Simulation summary

compound & symmetry & functional & computed band gap [eV] \\
\hline
Fe₃(HPO₄)(H₂PO₄)(OH)₆ & Cm & r2SCAN+U+rVV10 & 2.5 \\
TlB2F7 & P31 & an optimally tuned hybrid with spin-orbit coupling & 10.0 \\
rubidium lead chloride RbPbCl₃ & Amm2 & HSE & 3.5 \\
AuMo₂S₄Br & Pmm2 & r²SCAN & 1.5 \\
Te₂O₃F₂ & P1̄ & HSE & 4.7 \\
CaCrHO₂ & P4₂/mnm & r2SCAN+rVV10 & 0.8 \\
PON & R32 & HSE & 6.9 \\
YPoCl & Cmcm & r2SCAN+rVV10 & 0.9 \\
iron aluminum iodide FeAl₂I₈ & C2/m & r2SCAN+U+rVV10 & 2.5 \\
Ca-Cu-Sn compound Ca₆Cu₂Sn₇ & C2/m & r²SCAN & 0.0 \\
BiCdO₂Cl & P4mm & HSE06+D3 & 3.0 \\
BaSiH₂ & Pnma & HSE & 0.1 \\